DFT results

* SrCa2Au3 (110) surface (P4/mmm), 12.9 Å film: HISS computed band gap 0.00 eV
* Hf2Au2In (P42/mnm): r2SCAN meta-GGA computed band gap 0.00 eV